{"compound": "Al4Co2TaTi", "space_group": "No. 25", "method": "r2SCAN", "formation energy from the elements [eV atom⁻¹]": -0.3}
{"compound": "Au5Rh", "space_group": "No. 12", "method": "LAK", "remark": "doubtful: it includes the strain energy of another functional's geometry", "formation energy from the elements [eV atom⁻¹]": 0.1}
{"compound": "W3Ta2", "space_group": "No. 139", "method": "r²SCAN+SOC", "formation energy from the elements [eV atom⁻¹]": -0.1}
{"compound": "TaHfTi2C2N2", "space_group": "No. 12", "method": "r2SCAN", "formation energy from the elements [eV atom⁻¹]": -1.4}
{"compound": "Nb2ZrSi2C5", "space_group": "No. 156", "system": "P3m1 ordering, 10% unlike pairs", "method": "BEEF-vdW", "remark": "doubtful: it includes the strain energy of another functional's geometry", "formation energy from the elements [eV atom⁻¹]": 0.0}
{"compound": "AuAgK2S2", "space_group": "No. 12", "method": "HSE06", "formation energy from the elements [eV atom⁻¹]": -0.8}
{"compound": "MgCaP2Te3Se3", "space_group": "No. 1", "method": "LDA", "formation energy from the elements [eV atom⁻¹]": -0.6}
{"compound": "Ge2ZrSnO6", "space_group": "No. 6", "method": "LDA", "remark": "doubtful: it includes the strain energy of another functional's geometry", "formation energy from the elements [eV atom⁻¹]": -2.2}
{"compound": "Hf2VWNi2Si6", "space_group": "Cm", "method": "MS0", "remark": "doubtful: it includes the strain energy of another functional's geometry", "formation energy from the elements [eV atom⁻¹]": -0.3}
{"compound": "Cr5Te6Se2", "space_group": "C2/m", "method": "OFR2", "remark": "doubtful: it includes the strain energy of another functional's geometry", "formation energy from the elements [eV atom⁻¹]": -0.4}
{"compound": "PtIrSr2Si2", "space_group": "No. 115", "method": "rSCAN", "remark": "doubtful: it includes the strain energy of another functional's geometry", "formation energy from the elements [eV atom⁻¹]": -0.8}
{"compound": "GaRhHf", "space_group": "No. 189", "method": "MACE-MPA-0 (machine-learned potential)", "formation energy from the elements [eV atom⁻¹]": -0.8}
{"compound": "Al3Co3MoTi", "space_group": "No. 115", "method": "PBEsol", "formation energy from the elements [eV atom⁻¹]": -0.3}
{"compound": "ordered CoGe0.5Si0.5", "space_group": "No. 51", "method": "PBEsol", "formation energy from the elements [eV atom⁻¹]": -0.3}
{"compound": "NaAg3HfTe4", "space_group": "P-43m", "method": "PET-MAD-S 1.6 (machine-learned potential)", "formation energy from the elements [eV atom⁻¹]": -0.6}
{"compound": "RuCo4Si5", "space_group": "Cmmm", "method": "PBEsol", "formation energy from the elements [eV atom⁻¹]": -0.5}